First-principles data

Compound, Case, Functional, "Distance from the Ti atom to its nearest neighbour, As (charge +1) [Å]", Displacement of the Ti atom from the lattice site (charge +1) [Å], "Distance from the Ti atom to its nearest neighbour, As (charge 0) [Å]", Displacement of the Ti atom from the lattice site (charge 0) [Å], "Distance from the Ti atom to its nearest neighbour, As (charge -1) [Å]", Displacement of the Ti atom from the lattice site (charge -1) [Å]
zinc blende GaAs, point defect Ti_Ga, HSE06, 2.46, 0.11, 2.50, 0.10, 2.50, 0.03
cubic AlAs, point defect Ti_Al, r2SCAN, 2.48, 0.07, 2.51, 0.07, 2.53, 0.02